Calculated properties

FrAu3Se2 in P-3m1, Ag substituting for Au, 1 in 18 / r2SCAN / a-axis lattice constant: 6.466 Å / c-axis lattice parameter: 5.403 Å / average distance from the impurity site to the 2 nearest atoms: 2.513 Å / relative change in mean atomic volume: 0.083 %
chalcopyrite As2GaIn, Ge_Ga, dopant: Ge, 10% / r2SCAN / a-axis lattice constant: 5.920 Å / c-axis lattice parameter: 11.73 Å / relative change in mean atomic volume: 0.936 %
Ti5TaC5 in P-1 / r2SCAN / a-axis lattice constant: 4.349 Å / unit-cell parameter b: 5.330 Å / c-axis lattice parameter: 6.158 Å
tetragonal MnCo3Al4 intermetallic in P4/mmm / PBEsol / a-axis lattice constant: 2.819 Å / c-axis lattice parameter: 11.63 Å / ρ: 6.103 g/cm³ / average distance from each atom to its closest neighbor: 2.455 Å / average nearest-neighbor distance around Co (CN = 8): 2.443 Å
ScAu3O6 in P-1 / r2SCAN / a-axis lattice constant: 4.366 Å / unit-cell parameter b: 5.727 Å / c-axis lattice parameter: 5.833 Å
rhombohedral MgCdZn2O4 (magnesium cadmium zinc oxide) in R3m, In_Cd, site fraction 1/4 / r2SCAN / a-axis lattice constant: 3.297 Å / c-axis lattice parameter: 32.92 Å / average distance from the impurity site to the 4 nearest atoms: 2.092 Å / relative change in mean atomic volume: 0.303 %
tetragonal MgY2Ni intermetallic in P4/mmm, Al_Ni, dopant: Al, 25% / r2SCAN / a-axis lattice constant: 3.540 Å / c-axis lattice parameter: 7.635 Å / average distance from the impurity site to the 8 nearest atoms: 3.060 Å / relative change in mean atomic volume: 1.793 %
Sr3TiO5 in I4/mcm, Rb substituting for Sr (10-fold site), 1 in 12 / r2SCAN / a-axis lattice constant: 6.953 Å / c-axis lattice parameter: 11.42 Å / average distance from the impurity site to the 10 nearest atoms: 3.028 Å / relative change in mean atomic volume: 1.428 %